Simulation summary

| Formula | Space group | Functional | Result | experiment |
|---|---|---|---|---|
| AlGaAg₂Y₄ | R3̄m, no. 166 | r²SCAN | unscreened plasma energy of the conduction electrons 2.78 eV; position of the lowest plasmon resonance 5.11 eV; −Re(ε)/Im(ε) at a wavelength of 633 nm 0.07; fraction of incident sunlight absorbed by an opaque specimen 48 %; visible light transmission (VLT) through a 10 nm film 30 %; width of the photon-energy range with hyperbolic dispersion 0.00 eV | - |
| Au₆Ge₂Bi | C2/m, no. 12 | r²SCAN | V/N 20.4 Å³ per atom | - |
| Na2TlCrBr6 | R3 | r2SCAN+U+rVV10 | μ_Cr 2.93 Bohr magnetons | - |
| Bi12ZnO20 | I23 | r²SCAN | first-neighbor distance r(Zn–O) 1.99 Å; first-neighbor distance r(Bi–O) 2.07 Å | - |
| NaLi2TcO4 | I-42m | r2SCAN shifted to the HSE06 gap | absorption threshold for vertical transitions at α = 1 μm⁻¹ 3.14 eV; calculated offset of the absorption onset above the band gap 0.19 eV; absorption threshold for vertical transitions at α = 10 μm⁻¹ 3.21 eV; α at 589 nm (direct transitions only) 0.00 per μm; η_max of an ideal 0.5 μm thick solar cell (direct transitions only) 3.0 % | - |
| C₆H₄AgN₅ | P1̄, no. 2 | r2SCAN+rVV10 | C45 3.2 GPa; C46 0.4 GPa; C56 -3.2 GPa | - |
| Pu₂UNa₂S₆ | C2/m, no. 12 | HSE06 | calculated band gap 2.24 eV | - |
| BaPd(SO4)2 | C2/m | r2SCAN + spin-orbit coupling | spin splitting of the valence band 0.00 meV; valence-band spin-splitting coefficient α 0.00 eV Å; magnitude of the conduction-band spin splitting 0.00 meV; conduction-band spin-splitting constant α 0.00 eV Å | - |
| Hf₈C₃N₂ | C2/m, no. 12 | r²SCAN | N_5d(E_F) of Hf in states/(eV·Hf atom) 0.52; N_2p(E_F) of C in states/(eV·C atom) 0.064; N_2p(E_F) of N in states/(eV·N atom) 0.054 | - |
| 4H-cadmium bromide | - | r2SCAN+rVV10 | E above hull 0.0 meV per atom; cohesive energy 2.48 eV atom⁻¹; density 5.24 g/cm³ | CdBr2 (R-3m): cohesive energy = 2.25 eV per atom (heats of formation); CdBr2 (hexagonal): density = 5.19 g/cm³ (298 K) |
| MgZr₄C₂Bi | P6̄m2, no. 187 | r²SCAN | electric field gradient V_zz at Bi -58.3 ×10²¹ V/m²; Bi-site field-gradient asymmetry parameter 0.00; magnitude of C_Q(Bi) 594 MHz; highest Bi NQR frequency 99.1 MHz | - |
| Ca₃CoSe₄O₁₂ | I4₁/a, no. 88 | r2SCAN+U | 3d orbital population per Co atom (occupied states) 7.2; cobalt 3d band centre (filled states only, valence band top at zero) -2.56 eV; 4p orbital population per Se atom (occupied states) 2.1; selenium 4p band centre (filled states only, valence band top at zero) -5.14 eV; 2p orbital population per O atom (occupied states) 5.0; oxygen 2p band centre (filled states only, valence band top at zero) -2.94 eV | - |
| CaCd3Br8 | R-3m | r2SCAN+rVV10 | electron mass m* in the basal (ab) plane 0.31 m₀; electron effective mass m_e* along the c direction 0.35 m₀ | - |
| Al₂AgLa₂ | C2/m, no. 12 | r²SCAN | nearest-neighbour spacing d(Al–Al) 2.65 Å; first-neighbor distance r(Ag–Al) 2.72 Å; first-neighbor distance r(La–Al) 3.26 Å; first-neighbor distance r(La–Ag) 3.28 Å | - |
| Cr₂ScNa₃O₆ | C2/m, no. 12 | r2SCAN+U shifted to the HSE06 gap | absorption threshold for vertical transitions at α = 1 μm⁻¹ 5.25 eV; calculated offset of the absorption onset above the band gap 0.12 eV; absorption threshold for vertical transitions at α = 10 μm⁻¹ 5.35 eV; α at 589 nm (direct transitions only) 0.00 per μm; η_max of an ideal 0.5 μm thick solar cell (direct transitions only) 0.0 % | - |
| Zn₂Ni₁₅Ca₂ | R3̄m, no. 166 | r²SCAN | heat of formation -0.09 eV atom⁻¹ | - |
| Ni₄MgP₃ | P4/mmm, no. 123 | r²SCAN | CIELAB lightness L* 67; CIELAB a* 9; yellowness (b*) -6; C* 11 | - |
| CsMo₂O₁₃P₃ | P2₁, no. 4 | r2SCAN+U | avg. Bader charge (Cs) 0.93 e; avg. Bader charge (Mo) 2.71 e; avg. Bader charge (P) 3.90 e; avg. Bader charge (O) -1.39 e | - |
| Te₃Br | P1̄, no. 2 | r2SCAN+rVV10 | electron density-of-states effective mass 1.5 m₀; effective DOS N_c (T = 300 K) 4.4e+19 cm⁻³; energy distance from the lowest conduction band to the next 0.35 eV; hole effective mass m_h* 0.37 m₀; density-of-states mass m_d* for holes 0.79 m₀; N_V (300 K) 1.7e+19 cm⁻³ | - |
| La₆P₃SeS₂ | C2/m, no. 12 | r2SCAN+rVV10 | mean Bader basin volume V_Bader of La 22.6 Å³; mean Bader basin volume V_Bader of P 31.8 Å³; mean Bader basin volume V_Bader of Se 32.6 Å³; mean Bader basin volume V_Bader of S 29.9 Å³ | - |
| ZnZr₂Sc₃ | P4/mmm, no. 123 | r²SCAN | free-carrier plasma frequency 2.07 eV; square root of the mean-square Fermi velocity 2.16 ×10⁵ m/s; ρ·λ 27.7 ×10⁻¹⁶ Ω m²; min. plasma freq. 1.42 eV; largest intraband plasma frequency 2.33 eV; resistivity scaling figure of merit ρλ for the best axis 22.2 ×10⁻¹⁶ Ω m² | - |
| La2Ag3Al | Fmmm | r²SCAN | worst-axis ρ_0λ 18.2 ×10⁻¹⁶ Ω m² | - |
| VNp₃K₄S₈ | R3̄m, no. 166 | r2SCAN+rVV10 | heat of formation -1.78 eV atom⁻¹ | - |
| lanthanum vanadite | Imma, no. 74 | r2SCAN+U shifted to the HSE06 gap | refractive index in the long-wavelength limit 2.30; high-frequency dielectric constant 5.29; index of refraction n for 589 nm light 2.47; optical anisotropy Δn in the long-wavelength limit 0.251; refractive-index anisotropy at 589 nm 0.432; absorption threshold for vertical transitions at α = 1 μm⁻¹ 2.73 eV | - |